an optimally tuned hybrid (PBE-based) run on geikielite (MgTiO3) in R-3 finished: computed excess of the least direct gap over the band gap, by the optimally tuned hybrid = 0.02 eV, tuned share of exact exchange at short range = 25.2 %, spread of the Wannier function that it's tuned on = 1.00 Å²
an optimally tuned hybrid (PBE-based, with a spin-orbit correction) run on CdAlSbTe in R3m finished: computed excess of the least direct gap over the band gap, by the optimally tuned hybrid = 0.00 eV
an optimally tuned hybrid (PBE-based, with a spin-orbit correction) run on AgMg2InTe4 in I-42m finished: computed excess of the least direct gap over the band gap, by the optimally tuned hybrid = 0.00 eV
an optimally tuned hybrid (PBE-based, with a spin-orbit correction) run on scheelite-type NaReO4 finished: computed excess of the least direct gap over the band gap, by the optimally tuned hybrid = 0.00 eV